When V2O5 (space group Fdd2) is calculated with r2SCAN, the density is 2.36 g/cm³, the energy above competing phases is 52 meV/atom and the cohesive energy is 5.79 eV/atom. When V2O5 (Pmmn) is measured, the density is 3.36 g/cm³ (293 K) and the cohesive energy is 5.68 eV per atom (atomization enthalpy at 298 K, from measured heats, thermochemical cycle).